First-principles data

Calculations on the (110) surface of CrAl (No. 74) (film thickness 8.6 Å) with MACE-MPA-0 (machine-learned potential) yield a specific surface energy of 2.01 J m-2.
With PET-OMat-S (machine-learned potential), we obtain for the (101) surface of theta-Al2Cu (I4/mcm) (9.4 Å film) a specific surface energy of 1.06 J m-2.
With PBEsol, we obtain for the (001) surface of La4RhIn (No. 15) (film thickness 8.4 Å) a specific surface energy of 0.96 J m-2.
Calculations on the (010) surface of Ca3Pd2Sn3 (No. 12) (film thickness 4.6 Å) with BEEF-vdW (remark: doubtful: it includes the strain energy of another functional's geometry) yield a specific surface energy of 0.89 J m-2.
With N12, we obtain for the (110) surface of RuFeP4 (No. 10) (film thickness 12.2 Å) (remark: doubtful: it includes the strain energy of another functional's geometry) a specific surface energy of 1.63 J m-2.
With HSE12s, we obtain for the (10-10) surface of WCoGe (No. 189) (film thickness 5.2 Å) (remark: doubtful: it includes the strain energy of another functional's geometry) a specific surface energy of 1.73 J m-2.
Calculations on the (100) surface of Sr2CoPtO6 (No. 87) (film thickness 10.5 Å) with LDA (remark: doubtful: it includes the strain energy of another functional's geometry) yield a specific surface energy of 1.35 J m-2.
With PET-OMAD-S (machine-learned potential), we obtain for the (110) surface of Au2Al (No. 225) (film thickness 4.2 Å) a specific surface energy of 0.96 J m-2.
With optB88-vdW, we obtain for the (11-20) surface of BaGeAs (No. 187) (film thickness 9.2 Å) (remark: doubtful: it includes the strain energy of another functional's geometry) a specific surface energy of 0.49 J m-2.
Calculations on the (010) surface of RbTlO (No. 12) (film thickness 11.0 Å) with WC (remark: doubtful: it includes the strain energy of another functional's geometry) yield a specific surface energy of 0.35 J m-2.
Calculations on the (110) surface of Ba5Mg (No. 123) (film thickness 12.3 Å) with HISS (remark: doubtful: it includes the strain energy of another functional's geometry) yield a specific surface energy of 0.31 J m-2.
Calculations on the (11-20) surface of TaCrAlC (No. 187) (film thickness 6.0 Å) with HSE06 (remark: doubtful: it includes the strain energy of another functional's geometry) yield a specific surface energy of 2.56 J m-2.
Calculations on the (110) surface of tetragonal silver indium diselenide (film thickness 6.4 Å) with PET-OMat-S+D3(BJ) (machine-learned potential) yield a specific surface energy of 0.46 J m-2.
Calculations on the (11-20) surface of IrO3 (iridium trioxide) (No. 167) (film thickness 7.2 Å) with HSE06 (remark: doubtful: it includes the strain energy of another functional's geometry) yield a specific surface energy of 0.66 J m-2.
Calculations on the (110) surface of NbRhAu (No. 107) (film thickness 11.9 Å) with LDA (remark: doubtful: it includes the strain energy of another functional's geometry) yield a specific surface energy of 2.10 J m-2.
With PBEsol, we obtain for the (001) surface of rock-salt gallium(II) telluride (film thickness 8.7 Å) a specific surface energy of 0.33 J m-2.
With MACE-MPA-0 (machine-learned potential), we obtain for the (010) surface of Y4ZnGa3 (No. 44) (film thickness 6.4 Å) a specific surface energy of 1.17 J m-2.
With PBEsol, we obtain for the (111) surface of Fe3Ge (No. 221) (film thickness 6.2 Å) a specific surface energy of 1.86 J m-2.
With BEEF-vdW, we obtain for the (100) surface of MnCu4S5 (I-4) (4.0 Å film) (remark: doubtful: it includes the strain energy of another functional's geometry) a specific surface energy of 0.44 J m-2.
Calculations on the (110) surface of Sr3Ca4Zn (No. 123) (film thickness 8.2 Å) with HSE06 (remark: doubtful: it includes the strain energy of another functional's geometry) yield a specific surface energy of 0.40 J m-2.
With SevenNet-l3i5+D3(BJ) (machine-learned potential), we obtain for the (111) surface of ceria (cerium dioxide) (No. 225) (film thickness 9.3 Å) a specific surface energy of 0.97 J m-2. In experiments on CeO2 (Fm-3m), the mean surface energy is 0.86 J/m² (surface enthalpy, hydrated surface, averaged over facets, calorimetry on nanoparticles).
With MACE-MPA-0 (machine-learned potential), we obtain for the (110) surface of Ni5CuAl4 (No. 123) (film thickness 6.1 Å) a specific surface energy of 1.58 J m-2.
Calculations on the (001) surface of Rh4Co (C2/m) (16.8 Å film) with LDA (remark: doubtful: it includes the strain energy of another functional's geometry) yield a specific surface energy of 3.06 J m-2.
With PBEsol, we obtain for the (10-10) surface of Ta2Ni3Zn (P63/mmc) (12.6 Å film) a specific surface energy of 2.87 J m-2.